| Formula | System | Functional | Remark | Result |
|---|---|---|---|---|
| gaseous TeH(NiPr2) | name: (diisopropylamido)hydridotellurium | G0W0@ωB97X-D3(BJ)//ωB97X-D3(BJ) | - | binding energy of occupied level 1 counted down from the HOMO, degenerate levels counted once 8.0 eV |
| gaseous WOF4(OMe2) | name: (dimethyl ether)tetrafluorooxotungsten | G0W0@ωB97X-D3(BJ)//ωB97X-D3(BJ) | not checked against measurements | binding energy of occupied level 1 counted down from the HOMO, degenerate levels counted once 11.9 eV; binding energy of occupied level 2 counted down from the HOMO, degenerate levels counted once 13.3 eV; binding energy of occupied level 3 counted down from the HOMO, degenerate levels counted once 13.4 eV; binding energy of occupied level 4 counted down from the HOMO, degenerate levels counted once 14.3 eV; binding energy of occupied level 5 counted down from the HOMO, degenerate levels counted once 14.6 eV; binding energy of occupied level 6 counted down from the HOMO, degenerate levels counted once 14.6 eV |
| gaseous IrCl(CO)3 | name: tricarbonylchloroiridium | G0W0@ωB97X-D3(BJ)//ωB97X-D3(BJ) | not checked against measurements | binding energy of occupied level 1 counted down from the HOMO, degenerate levels counted once 9.1 eV; binding energy of occupied level 2 counted down from the HOMO, degenerate levels counted once 9.4 eV; binding energy of occupied level 3 counted down from the HOMO, degenerate levels counted once 10.0 eV; binding energy of occupied level 4 counted down from the HOMO, degenerate levels counted once 10.4 eV; binding energy of occupied level 5 counted down from the HOMO, degenerate levels counted once 11.5 eV; binding energy of occupied level 6 counted down from the HOMO, degenerate levels counted once 12.0 eV |
| gaseous SiH2(NMe2)2 | name: bis(dimethylamino)silane | G0W0@ωB97X-D3(BJ)//ωB97X-D3(BJ) | - | binding energy of occupied level 1 counted down from the HOMO, degenerate levels counted once 8.7 eV; binding energy of occupied level 2 counted down from the HOMO, degenerate levels counted once 11.9 eV; binding energy of occupied level 3 counted down from the HOMO, degenerate levels counted once 12.4 eV; binding energy of occupied level 4 counted down from the HOMO, degenerate levels counted once 13.1 eV; binding energy of occupied level 5 counted down from the HOMO, degenerate levels counted once 13.9 eV; binding energy of occupied level 6 counted down from the HOMO, degenerate levels counted once 14.5 eV |
| gaseous AlCl3(py) | name: trichloro(pyridine)aluminium | G0W0@ωB97X-D3(BJ)//ωB97X-D3(BJ) | - | binding energy of occupied level 1 counted down from the HOMO, degenerate levels counted once 10.9 eV |
| gaseous BMe2(O2CH) | name: (formato)dimethylborane | G0W0@ωB97X-D3(BJ)//ωB97X-D3(BJ) | - | binding energy of occupied level 1 counted down from the HOMO, degenerate levels counted once 11.4 eV; binding energy of occupied level 2 counted down from the HOMO, degenerate levels counted once 12.1 eV; binding energy of occupied level 3 counted down from the HOMO, degenerate levels counted once 12.3 eV; binding energy of occupied level 4 counted down from the HOMO, degenerate levels counted once 12.7 eV; binding energy of occupied level 5 counted down from the HOMO, degenerate levels counted once 13.6 eV; binding energy of occupied level 6 counted down from the HOMO, degenerate levels counted once 14.1 eV |
| gaseous Ir(acac)(CO)2 | name: (acetylacetonato)dicarbonyliridium | G0W0@ωB97X-D3(BJ)//ωB97X-D3(BJ) | not checked against measurements | binding energy of occupied level 1 counted down from the HOMO, degenerate levels counted once 8.2 eV; binding energy of occupied level 2 counted down from the HOMO, degenerate levels counted once 8.7 eV; binding energy of occupied level 3 counted down from the HOMO, degenerate levels counted once 9.0 eV; binding energy of occupied level 4 counted down from the HOMO, degenerate levels counted once 9.7 eV; binding energy of occupied level 5 counted down from the HOMO, degenerate levels counted once 9.8 eV; binding energy of occupied level 6 counted down from the HOMO, degenerate levels counted once 10.6 eV |
| gaseous Mn(CO) | name: carbonylmanganese | G0W0@ωB97X-D3(BJ)//ωB97X-D3(BJ) | not checked against measurements | binding energy of occupied level 1 counted down from the HOMO, degenerate levels counted once 7.0 eV; binding energy of occupied level 2 counted down from the HOMO, degenerate levels counted once 8.2 eV; binding energy of occupied level 3 counted down from the HOMO, degenerate levels counted once 13.6 eV; binding energy of occupied level 4 counted down from the HOMO, degenerate levels counted once 14.1 eV; binding energy of occupied level 5 counted down from the HOMO, degenerate levels counted once 17.0 eV; binding energy of occupied level 6 counted down from the HOMO, degenerate levels counted once 19.9 eV |
| gaseous RuI(CO)4 | name: tetracarbonyliodoruthenium | G0W0@ωB97X-D3(BJ)//ωB97X-D3(BJ) | not checked against measurements | binding energy of occupied level 1 counted down from the HOMO, degenerate levels counted once 7.7 eV; binding energy of occupied level 2 counted down from the HOMO, degenerate levels counted once 8.8 eV; binding energy of occupied level 3 counted down from the HOMO, degenerate levels counted once 9.2 eV; binding energy of occupied level 4 counted down from the HOMO, degenerate levels counted once 9.9 eV; binding energy of occupied level 5 counted down from the HOMO, degenerate levels counted once 10.2 eV; binding energy of occupied level 6 counted down from the HOMO, degenerate levels counted once 10.4 eV |
| gaseous FSO3H | name: fluorosulfonic acid | G0W0@ωB97X-D3(BJ)//ωB97X-D3(BJ) | - | binding energy of occupied level 1 counted down from the HOMO, degenerate levels counted once 13.1 eV; binding energy of occupied level 2 counted down from the HOMO, degenerate levels counted once 13.5 eV; binding energy of occupied level 3 counted down from the HOMO, degenerate levels counted once 14.0 eV; binding energy of occupied level 4 counted down from the HOMO, degenerate levels counted once 14.8 eV; binding energy of occupied level 5 counted down from the HOMO, degenerate levels counted once 15.6 eV; binding energy of occupied level 6 counted down from the HOMO, degenerate levels counted once 16.3 eV |
| gaseous SeCl(NiPr2) | name: chloro(diisopropylamido)selenium | G0W0@ωB97X-D3(BJ)//ωB97X-D3(BJ) | - | binding energy of occupied level 1 counted down from the HOMO, degenerate levels counted once 8.6 eV; binding energy of occupied level 2 counted down from the HOMO, degenerate levels counted once 9.1 eV; binding energy of occupied level 3 counted down from the HOMO, degenerate levels counted once 10.8 eV; binding energy of occupied level 4 counted down from the HOMO, degenerate levels counted once 11.6 eV; binding energy of occupied level 5 counted down from the HOMO, degenerate levels counted once 12.2 eV; binding energy of occupied level 6 counted down from the HOMO, degenerate levels counted once 12.5 eV |
| gaseous SnF4(NHMe2) | name: (dimethylamine)tetrafluorotin | G0W0@ωB97X-D3(BJ)//ωB97X-D3(BJ) | - | binding energy of occupied level 1 counted down from the HOMO, degenerate levels counted once 12.5 eV |
| gaseous Ta(NtBu)(NEtMe)3 | name: (tert-butylimido)tris(ethylmethylamido)tantalum (TBTEMT) | G0W0@ωB97X-D3(BJ)//ωB97X-D3(BJ) | not checked against measurements | binding energy of occupied level 1 counted down from the HOMO, degenerate levels counted once 7.7 eV; binding energy of occupied level 2 counted down from the HOMO, degenerate levels counted once 7.9 eV; binding energy of occupied level 3 counted down from the HOMO, degenerate levels counted once 8.2 eV; binding energy of occupied level 4 counted down from the HOMO, degenerate levels counted once 8.6 eV; binding energy of occupied level 5 counted down from the HOMO, degenerate levels counted once 9.0 eV; binding energy of occupied level 6 counted down from the HOMO, degenerate levels counted once 11.1 eV |
| gaseous B(vinyl)Cl2 | name: dichloro(vinyl)borane | G0W0@ωB97X-D3(BJ)//ωB97X-D3(BJ) | - | binding energy of occupied level 1 counted down from the HOMO, degenerate levels counted once 10.9 eV; binding energy of occupied level 2 counted down from the HOMO, degenerate levels counted once 11.7 eV; binding energy of occupied level 3 counted down from the HOMO, degenerate levels counted once 11.9 eV; binding energy of occupied level 4 counted down from the HOMO, degenerate levels counted once 12.1 eV; binding energy of occupied level 5 counted down from the HOMO, degenerate levels counted once 13.4 eV; binding energy of occupied level 6 counted down from the HOMO, degenerate levels counted once 13.5 eV |
| gaseous tBuCOOH | name: pivalic acid | G0W0@ωB97X-D3(BJ)//ωB97X-D3(BJ) | - | binding energy of occupied level 1 counted down from the HOMO, degenerate levels counted once 10.6 eV; binding energy of occupied level 2 counted down from the HOMO, degenerate levels counted once 12.0 eV; binding energy of occupied level 3 counted down from the HOMO, degenerate levels counted once 12.2 eV; binding energy of occupied level 4 counted down from the HOMO, degenerate levels counted once 13.0 eV; binding energy of occupied level 5 counted down from the HOMO, degenerate levels counted once 13.4 eV; binding energy of occupied level 6 counted down from the HOMO, degenerate levels counted once 13.9 eV |
| gaseous AsHBr2 | name: dibromoarsine | G0W0@ωB97X-D3(BJ)//ωB97X-D3(BJ) | - | binding energy of occupied level 1 counted down from the HOMO, degenerate levels counted once 10.0 eV; binding energy of occupied level 2 counted down from the HOMO, degenerate levels counted once 10.6 eV; binding energy of occupied level 3 counted down from the HOMO, degenerate levels counted once 11.1 eV; binding energy of occupied level 4 counted down from the HOMO, degenerate levels counted once 12.4 eV; binding energy of occupied level 5 counted down from the HOMO, degenerate levels counted once 13.3 eV; binding energy of occupied level 6 counted down from the HOMO, degenerate levels counted once 14.0 eV |